Mn substituting for Cu in MgCu2SiS4 in Pmn21 (1 in 8) was studied in WC, where its M<sub>tot</sub> per cell equals 4.003 μ_B and its largest on-site spin moment equals 3.848 μ_B.
Within r2SCAN, Bi substituting for Te (site 3 of 6) in MgCd2Te3 in P3m1 (1 in 18) (remark: doubtful: the moment doesn't fit the electron count, so bands are partly filled on this k-mesh) is found to have a M<sub>tot</sub> per cell of 0.556 μ_B and a largest on-site spin moment of 0.142 μ_B.
A neutral As-on-Mg antisite defect in CsMg<sub>2</sub>Zn<sub>2</sub>As<sub>3</sub> in P-4m2 (32 atoms per supercell) was studied in r2SCAN, where its M<sub>tot</sub> per cell equals 0.987 μ_B and its largest on-site spin moment equals 0.281 μ_B.
Within r2SCAN, a neutral Sb vacancy in Cs<sub>4</sub>RbCuSb<sub>2</sub> in R-3m (32 atoms per supercell) is found to have a M<sub>tot</sub> per cell of 1 μ_B and a largest on-site spin moment of 0.044 μ_B.
Within PBEsol+D3(BJ), I substituting for S (site 2 of 3) in Sb4S3SeTe2 in R3m (16.7% I) (remark: doubtful) is found to have a M<sub>tot</sub> per cell of 0.390 μ_B and a largest on-site spin moment of 0.054 μ_B.
Within PBEsol, a Cd atom occupying a Ga lattice site (site 2 of 2) in InGa<sub>4</sub>Te<sub>7</sub> in Pmn2<sub>1</sub> (1/8 substitution) (remark: doubtful: the moment doesn't fit the electron count, so bands are partly filled on this k-mesh) is found to have a M<sub>tot</sub> per cell of 0.775 μ_B and a largest on-site spin moment of 0.117 μ_B.
Within HSE06, a Hf atom occupying a U lattice site in USbTe in P4/nmm (1/8 substitution) is found to have a M<sub>tot</sub> per cell of 20.42 μ_B and a largest on-site spin moment of 2.783 μ_B.
Within r2SCAN, a neutral O vacancy in SrGd<sub>2</sub>O<sub>4</sub> in Fd-3m (28 atoms per supercell) is found to have a M<sub>tot</sub> per cell of 56 μ_B and a largest on-site spin moment of 6.921 μ_B.